Task: estimate the r2SCAN result for the (100) surface of SrMgPt2Zn (space group I-4m2) (4.2 Å film).
Answer: calculated electronic band gap 0.00 eV

Task: estimate the r2SCAN result for HfCrPt6 (space group P4/mmm).
Answer: electronic DOS in a window of about ±0.4 eV centered on the Fermi energy 0.814 states/eV per atom, spin polarization around the Fermi energy 43.76 % and largest local spin magnetic moment μ_spin 3.381 Bohr magnetons

Q: What does HSE12+SOC give for tetragonal TiPtO4 (space group I41md)?
A: The calculated electronic band gap is 2.90 eV.

Task: estimate the PBEsol result for hexagonal KPbBi (space group P63mc).
Answer: mean atomic volume 39.0 Å³/atom